compound & symmetry & case & theory & remark & result \\
\hline
La2Ir2Al2Ga & C2/m & - & hybrid DFT (HSE06) & - & computed band gap 0.00 eV \\
IrAl3 & P4_2/mnm & - & r2SCAN+D3(BJ) & - & density of states within about 0.4 eV of the Fermi level 0.125 states/eV per atom \\
V4CoOs3 & Im-3m & - & DFT (LDA) & - & magnetic moment 0.28 μB/atom \\
Fr2Zn2Te3 & C2/m & (010) surface, 8.9 Å film & HSE12s & doubtful: the cells may differ in a second way, such as a distortion that only some of them made, so their differences needn't come from the stated change & ionization potential 4.88 eV \\
CoCuAl2 & Fm-3m & substitutional Li on the Cu site, on 1 of 8 sublattice sites & rev-vdW-DF2 & - & density of states within about 0.4 eV of the Fermi level 0.510 states/eV per atom \\
Fe7Si & I4/mmm & - & DFT (PBEsol) & without LO-TO splitting & highest zone-center phonon 357 cm-1 \\
ordered Mg0.125Zn0.875S0.5Se0.5 & P3m1 & neutral vacancy on the S sublattice (site 3 of 4), 48 atoms per supercell, pure elements as reference & optPBE-vdW & doubtful: it includes the strain energy of another functional's geometry & formation energy 3.42 eV \\
ordered Cs0.5Rb0.5AgS0.5Se0.5 & Pm & - & DFT (r2SCAN) & - & electron effective mass 0.47 m_e \\
Mg2TiSiN4 & Pmn21 & neutral Cu interstitial, 32-atom cell, from the pure elements & AM05 & doubtful: it includes the strain energy of another functional's geometry & formation energy 4.31 eV \\
BaNb4O6 & P4/mmm & substitutional Pb on the Nb site (5-fold site), 25% Pb doping & DFT (PBEsol) & - & density of states within about 0.4 eV of the Fermi level 0.162 states/eV per atom \\
SrCaGe & P31m & substitutional Zr on the Sr site, on 1 of 9 sublattice sites & DFT (PBEsol) & - & substitution energy 1.71 eV \\
BaPtZn3 & Cmc21 & (110) surface, 8.1 Å film & hybrid DFT (HSE06) & - & work function 2.40 eV \\
(100)-oriented La2RhAl4Ge2 surface & I4/mmm & 4.3 Å thick layer & DFT (r2SCAN) & - & mean distance to the nearest neighbour 2.651 Å; distance between the film's outermost nuclei 2.981 Å; shortest distance between two atoms 2.486 Å \\
(0001)-oriented PtCu3 surface & P6_3/mmc & 6.3 Å thick layer & r2SCAN+SOC & doubtful & work function 5.13 eV \\
(100)-oriented Ni2AuIn surface & I-4m2 & 7.6 Å thick layer & hybrid DFT (HSE06) & - & computed band gap 0.00 eV \\
Cr3Si-type V3Ge & - & substitutional Ru on the Ge site, on 1 of 8 sublattice sites & DFT (r2SCAN) & - & lattice constant a 4.733 Å; mean distance from the doped site to its 12 nearest neighbours 2.650 Å; change in volume per atom -0.160 % \\
ordered Sc0.375In0.375Ga0.25N & C2/m & neutral vacancy on the N sublattice (site 1 of 5), 48 atoms per supercell, pure elements as reference & hybrid DFT (HSE06) & doubtful: it includes the strain energy of another functional's geometry & formation energy 2.66 eV \\
Sr8RhAu2 & C2/m & substitutional Ag on the Au site, on 1 of 6 sublattice sites & r2SCAN+SOC & doubtful: it includes the strain energy of another functional's geometry & substitution energy 1.27 eV \\
Co5Cu2 & Immm & - & DFT (PBEsol) & - & magnetic moment 1.14 μB/atom \\
Sr2Pd3 & C2/c & substitutional Ta on the Sr site, on 1 of 12 sublattice sites & DFT (r2SCAN) & - & lattice constant a 5.494 Å; lattice constant b 10.14 Å; lattice constant c 8.249 Å; mean distance from the doped site to its 15 nearest neighbours 3.291 Å; change in volume per atom -2.010 % \\
ordered BaSb0.5As0.5 & Cm & - & DFT (r2SCAN) & - & energy of mixing from BaSb and BaAs in the C2/m structure 23.68 meV/atom; density of states within about 0.4 eV of the Fermi level 0.206 states/eV per atom \\
UNi2Ge2 & I4/mmm & substitutional La on the U site, on 1 of 6 sublattice sites & DFT (PBEsol) & - & lattice constant a 4.047 Å; lattice constant c 9.540 Å; mean distance from the doped site to its 16 nearest neighbours 3.162 Å; change in volume per atom 1.524 % \\
CaAgAu3P2 & Amm2 & - & DFT (r2SCAN) & - & mean distance from Au to its 9 nearest neighbours 2.909 Å \\
WMo2Se4Te2 & Cm & 2D sheet, 2L & r2SCAN+D3(BJ) & - & computed band gap 0.99 eV \\
La3As2S & Immm & (100) surface, 8.5 Å film & DFT (LDA) & - & density of states within about 0.2 eV of the Fermi level 0.527 states/eV per atom \\
Cs2CrF6 & Fm-3m & (110) surface, 6.3 Å film & BLYP & - & largest spin moment on one atom 1.828 μB \\
ordered Ba2AuAs0.5P0.5 & P2/m & neutral vacancy on the As sublattice, 32 atoms/cell & BEEF-vdW & doubtful: the moment doesn't fit the electron count, so bands are partly filled on this k-mesh & computed gap between filled and empty levels 0.000 eV \\
ordered Mg2.5Zn0.5Ag & Pbam & neutral vacancy on the Ag sublattice, 32 atoms per supercell, pure elements as reference & PET-OMAD-S (machine-learned potential) & - & formation energy 0.87 eV \\
(110)-oriented Ta3Mn surface & P4/mmm & 4.4 Å thick layer & DFT (r2SCAN) & - & surface energy 2.80 J/m2 \\
Ta4SiC2 & Cmcm & neutral interstitial H, 42 atoms/cell & hybrid DFT (HSE06) & - & density of states within about 0.4 eV of the Fermi level 0.301 states/eV per atom \\
(110)-oriented BaMnAs2O8 surface & C2/m & 8.9 Å thick layer & hybrid DFT (HSE06) & not the ground state & electron affinity 4.37 eV \\
Ga3AlP4 & C2221 & Si substituting for Ga (site 1 of 2), 1 in 12 & hybrid DFT (HSE06) & doubtful: it includes the strain energy of another functional's geometry & substitution energy 1.81 eV \\